r²SCAN run on Mn2B3 (No. 63) finished: ρλ product along the least favorable axis = 19.9 ×10⁻¹⁶ Ω m²